Simulation summary

Q: What does LDA give for tetragonal Fe2 Mo1 Ti1(110) [P4/mmm] (8.3 Å thick)?
A: The density of states within about 0.2 eV of the Fermi level is 1.194 states/eV per atom, the spin polarisation near the Fermi level is -1.20 % and the largest spin moment on one atom is 0.433 μB.

Q: What does PBE+D3(BJ) give for orthorhombic Ge1 O16 Si6 Sn1 [Fmmm] (remark: doubtful: it includes the strain energy of another functional's geometry)?
A: The energy of formation is -2.38 eV per atom.

Q: What does PBE+D3(BJ) give for the (11-20) surface of RbLuOS [R3m] (7.4 Å film)?
A: The electron affinity is 1.82 eV.

Q: What does PBE+D3(BJ) give for a two-dimensional (2D) nanosheet of monoclinic In6 S1 Se5 [Cm] (layer count 1)?
A: The energy of formation is -0.44 eV per atom.

Task: estimate the PBEsol result for tetragonal Bi1 Lu1 O8 V2 [I-4] (remark: doubtful).
Answer: mean electron mass 2.51 electron masses

Q: What does LAK give for Al-site Sn (Sn_Al) (site 1 of 3) in rhombohedral Al3 Ga1 O6 [R3] (1 of 12 replaced)?
A: The net spin moment of the cell is 1 μB and the largest spin moment on one atom is 0.347 μB.

Task: estimate the r2SCAN result for a neutral Si-site vacancy (V_Si) in tetragonal Co1 Ni1 Si4 [P4/mmm] (24-atom simulation cell, with respect to the elemental phases).
Answer: defect formation energy 2.33 eV

Task: estimate the PET-OMat-S (machine-learned potential) result for the neutral vacancy (V_Ti) (14-fold site) in omega-titanium (36-atom simulation cell, with respect to the elemental phases).
Answer: defect formation energy 2.79 eV

Task: estimate the r2SCAN result for cubic Ag1 Cl6 Cs1 Rb1 Sb1 [F-43m].
Answer: lattice constant a 10.66 Å

Task: estimate the PBE result for tetragonal Br2 Na4 O1(001) [I4/mmm] (14.5 Å thick).
Answer: electron affinity 2.02 eV

Q: What does LDA give for Ge-site P (P_Ge) in trigonal C1 Ge1 Si4 [P3m1] (1 of 4 replaced)?
A: The density of states within about 0.4 eV of the Fermi level is 0.156 states/eV per atom.

Q: What does AM05 give for orthorhombic nickel monosilicide(001) [Pnma] (11.2 Å thick) (remark: doubtful: it includes the strain energy of another functional's geometry)?
A: The surface energy is 2.22 J/m².

Task: estimate the LDA result for tetragonal Nb1 Pd1 Y1 [I4mm] (remark: doubtful: it includes the strain energy of another functional's geometry).
Answer: energy of formation -0.18 eV per atom

Task: estimate the PET-MAD-S 1.6 (machine-learned potential) result for a neutral Pt vacancy in Pt2AgZn [Pmmm] (under +1% of biaxial strain in the (100) plane ({100} on the underlying tetragonal axes), 32-atom cell, from the pure elements).
Answer: defect formation energy 0.93 eV

Q: What does PBEsol give for orthorhombic C1 N4 Si2(100) [Aea2] (5.5 Å thick)?
A: The ionization potential is 6.48 eV.

Task: estimate the rev-vdW-DF2 result for a two-dimensional (2D) nanosheet of tetragonal tin(II) oxide (layer count 1).
Answer: cleavage energy 0.41 J/m²

Q: What does LDA give for the (110) surface of Ti2PtZn [P4mm] (6.8 Å film) (remark: doubtful: it includes the strain energy of another functional's geometry)?
A: The surface energy is 1.93 J/m².

Q: What does PBE give for AlInGa2O6 [R3]?
A: The bulk modulus is 184 GPa.

Q: What does PBEsol give for Ti-site vanadium in rutile titanium(IV) oxide (1 of 8 replaced)?
A: The net spin moment of the cell is 1 μB and the largest spin moment on one atom is 0.787 μB.

Q: What does LDA give for a two-dimensional (2D) nanosheet of arsenious sulfide (As2S3)?
A: The electron affinity is 3.70 eV.

Task: estimate the revPBE result for a two-dimensional (2D) nanosheet of In1 Sb3 Se3 Te3 (remark: doubtful).
Answer: electron affinity 4.68 eV

Q: What does PBE+D3(BJ) give for a two-dimensional (2D) nanosheet of monoclinic Mo1 S3 Te1 V1 [Pm] (layer count 1)?
A: The net moment is 0.00 μB per atom.

Q: What does PBE+D3(BJ) give for rhombohedral S1 Sb2 Te2 [R3m]?
A: The lowest optical phonon at the zone centre (negative if imaginary) is 52.01 cm⁻¹.

Task: estimate the SevenNet-0 (machine-learned potential) result for MoSi2-type CuZr2(001) (11.0 Å thick).
Answer: surface energy 1.80 J/m²